Calculated properties

Within PBE, neutral interstitial O (O_{i}) in Zr3CN [R32] (30-atom supercell) is found to have a N(E) within ~0.4 eV of EF of 0.496 states/eV per atom. RhPtO4 [Cmmm] was studied in PBE, where its N(E) within ~0.4 eV of EF equals 0.550 states/eV per atom. Within PBEsol, manganese(II) telluride [P6_3/mmc] is found to have a N(E) within ~0.4 eV of EF of 1.180 states/eV per atom, a spin polarization near the Fermi level of -34.63 % and a highest spin moment of any atom of 1.984 Bohr magnetons. Experimentally, MnTe (NiAs type, P63/mmc) has an ordered moment of 5 μB (for Mn). Within PBEsol, CuGaSSe [P3m1] is found to have a N(E) within ~0.4 eV of EF of 0.259 states/eV per atom. HfTi2N3 [P2/m] was studied in PBEsol, where its N(E) within ~0.4 eV of EF equals 0.406 states/eV per atom. Co on the Cu site (CoCu) (site 3 of 3) in eta2-AlCu [C2/m] (site fraction 1/15) was studied in r2SCAN, where its N(E) within ~0.4 eV of EF equals 0.212 states/eV per atom. Within SCAN, C on the Si site (CSi) (next to 2 Ni, 4 Pd and 4 Si) in PdNiSi2 [Pmm2] (C doping level: 12.5%) is found to have a N(E) within ~0.4 eV of EF of 0.299 states/eV per atom. Within r²SCAN+D4, ordered Al0.5In0.5Sb [P4/mmm] (remark: doubtful) is found to have a N(E) within ~0.4 eV of EF of 0.496 states/eV per atom. Within PW91, Al4AsPS3 [P-6m2] is found to have a N(E) within ~0.4 eV of EF of 0.158 states/eV per atom. A neutral Mo vacancy (3-fold site) in HfMoN2 [P3] (36-atom cell) was studied in PBEsol, where its N(E) within ~0.4 eV of EF equals 0.273 states/eV per atom. A neutral Te-on-Ta antisite defect (TeTa) in ZrTaSe2Te2 [P2/m] (24-atom supercell) was studied in PBEsol, where its N(E) within ~0.4 eV of EF equals 0.445 states/eV per atom. Within r2SCAN, Cd substituting for Cu in NaCu2 [Fd-3m] (1 in 16) is found to have a N(E) within ~0.4 eV of EF of 0.282 states/eV per atom. Within PBE, Zr substituting for Sr in CaCu5-type SrCu5 [P6/mmm] (25% Zr) is found to have a N(E) within ~0.4 eV of EF of 0.503 states/eV per atom. Within PBEsol, a neutral Ge vacancy (next to 1 C) in Ge3Si3C2 [R3m] (32-atom cell) is found to have a N(E) within ~0.4 eV of EF of 0.175 states/eV per atom. Within GFN1-xTB (tight binding), a neutral Si vacancy (VSi) (site 2 of 5) in CSi7 [Amm2] (32-atom supercell) is found to have a N(E) within ~0.4 eV of EF of 0.246 states/eV per atom. W substituting for Ti in TiCo2NiSi5 [Imm2] (1 in 4) was studied in PBEsol, where its N(E) within ~0.4 eV of EF equals 0.348 states/eV per atom.